compound	symmetry	system	theory	result
HfZrSnSiO8	I-4m2	1 + 1 superlattice	r2SCAN	computed band gap 4.20 eV
FeNiB2	Amm2	-	LDA	density of states within about 0.4 eV of the Fermi level 0.515 states/eV per atom; spin polarisation near the Fermi level -4.95 %; largest spin moment on one atom 0.458 μB
ordered In0.5Ga0.5S	-	sheet, bilayer, parallel stacking, S over S	rev-vdW-DF2	binding energy of the two layers 0.160 J/m²
WSeS	P-3m1	2 + 2 superlattice	PBE+D3(BJ)	hole mass (harmonic mean over directions) 0.750 m_e